First-principles data

Task: estimate the rev-vdW-DF2//r2SCAN+rVV10 result for the reaction Al(CH3)2* + F* → Al vacancy + AlF(CH3)2(g) at a top Al atom (originally bonded to 3 F and 3 O) on F-terminated α-Al2O3(0001) (10.2 F/nm²) (restructured surface, 1.37 nm² supercell) (remark: not checked against measurements; a state may be metastable; the starting site has a lower form; the surface has many rebuilt forms, and lower ones may exist).
Answer: E_des of the etch product 2.81 eV

Task: estimate the r2SCAN+rVV10 on rev-vdW-DF2 geometries result for an ordered monolayer of the thiol C10H5F17S (R-SH → RS* + ½ H2, R = 1H,1H,2H,2H-perfluorodecyl) on clean Cu(100) (coverage 3.16 molecules nm⁻², 1 per surface cell) (remark: not checked against measurements; without the metal adatoms that real thiolates bind).
Answer: per-molecule reaction energy ΔEr (from the uncoated surface and gaseous reactant, ΔEr < 0 favorable) -2.59 eV

Q: What does optB88-vdW//rev-vdW-DF2 give for N2_ad → 2 N_ad on Ru(10-11) (remark: the same calculation in rev-vdW-DF2 missed its lab check)?
A: The barrier height from the adsorbed reactant to the transition state is 0.85 eV and the apparent activation energy relative to the gas-phase reactant is 0.02 eV.

Q: What does PBEsol give for wurtzite AlN with 33.3% Y on the cation sublattice ((0001) film, in-plane biaxial strain +3%, a single quasi-random Al32Y16N48 configuration) (remark: not checked against measurements)?
A: The c-axis longitudinal speed of sound under open-circuit conditions is 7.60 km s⁻¹.

Q: What does ωB97X-D3(BJ) give for gaseous CoCl2Br⁺ (quartet, rearranged, cation of: bromodichlorocobalt)?
A: The ω_harm (mode 1 of 6, numbered by increasing wavenumber) is 45 1/cm, the ω_harm (mode 2 of 6, numbered by increasing wavenumber) is 69 1/cm, the ω_harm (mode 3 of 6, numbered by increasing wavenumber) is 108 1/cm, the ω_harm (mode 4 of 6, numbered by increasing wavenumber) is 197 1/cm, the ω_harm (mode 5 of 6, numbered by increasing wavenumber) is 452 1/cm and the ω_harm (mode 6 of 6, numbered by increasing wavenumber) is 497 1/cm.

Task: estimate the r2SCAN result for Co substituting for Si at the coincidence interface of B20 CoSi(001) with Ta-terminated WC-type TaN(0001) (Γ = 1/1.54 nm⁻² (antisite atoms), 8:21 surface-cell registry, azimuthal rotation 0°, TaN strained -0.5% and -1.5%) (remark: not checked against measurements; an idealized interface, with no sites tried inside the TaN; the host has moments that may be an artifact; the interface was relaxed in a higher electronic state; the conductor would break within itself first).
Answer: free-surface segregation energy from a substitutional site in bulk CoSi (negative if bound) (antisite atom on the TaN fracture surface) 0.46 eV

Task: estimate the harmonic transition-state theory on optB88-vdW//rev-vdW-DF2 result for the reaction SiHBr2* → SiBr2* + H* on Si-terminated hexagonal MoSi2(10-11) (remark: the same calculation in rev-vdW-DF2 missed its lab check on barriers; no saddle, as the path falls straight to the products).
Answer: log10 of the backward rate constant in site⁻¹ s⁻¹ at 300 °C and unit coverages 6.7

Task: estimate the r2SCAN result for an O atom (bonded to 1 In and 3 Zn; 3.69 Å from the defect) at interstitial H (charge +1; as a hydroxyl; nearest metals Zn at 2.4 Å, Zn at 2.6 Å, Zn at 2.6 Å, Zn at 2.6 Å and Zn at 2.7 Å) in amorphous In-Zn oxide (In:Zn = 1:2) (remark: not checked against measurements; a learned potential made the glass; the structure isn't a minimum in HSE06; without the cell's charged background, about 0.2 eV higher per unit of positive charge; with the core hole its sign may differ).
Answer: initial-state O 1s core-level binding energy shift relative to the O average in the defect-free film 0.17 eV and initial-state O 1s core-level shift (CLS) from the same atom's binding energy in the pristine structure 0.04 eV

Task: estimate the rev-vdW-DF2 result for CH2CNCH2 adspecies on the Al termination of RuAl(100).
Answer: shortest adsorbate-to-substrate C–Al bond distance 2.04 Å, shortest adsorbate-to-substrate N–Al bond distance 1.97 Å, carbon–hydrogen bond length in the adsorbate 1.10 Å, C-C bond length of the adsorbed species 1.45 Å and longest C–N bond in the adsorbed species 1.46 Å

Task: estimate the ωB97M(2)//PBE0-D3(BJ) result for the gas-phase reaction SnMe2 → SnMe + Me (remark: spin-orbit coupling is treated only roughly).
Answer: bond dissociation enthalpy at 298 K 234.1 kJ mol⁻¹

Q: What does HSE06 on r2SCAN geometries give for an O atom (bonded to 2 In and 1 Ga at 1.85 to 2.19 Å) in amorphous phase of In-Ga-Zn-O with 3:1:1 cation stoichiometry (melt-quench model no. 2, without defects) (remark: such values missed their lab check; a learned potential made the glass)?
A: The ¹⁷O quadrupolar coupling constant C_Q is 5.68 MHz.

Q: What does a mean-field microkinetic model on rev-vdW-DF2 (worse than guessing on published processes) give for the thermal ALD cycle IrF6 / purge / SiH4 / purge for Ir on Ir(211) (doses: 10 Pa for 2 s then 100 Pa for 10 s, with 5 s purges) (remark: this model missed its lab check; every site acts as a step edge in the model; some by-products' volatility is assumed; rests on which adsorbates are assumed to crowd each other; the precursor may go on decomposing, so the real window may end far lower; the film may be impure; by-products leave only because the model's crowding weakens their binding)?
A: The ALD window lower temperature limit, 50–400 °C scan is 50 °C and the ALD window upper limit (scan range 50–400 °C) is 175 °C.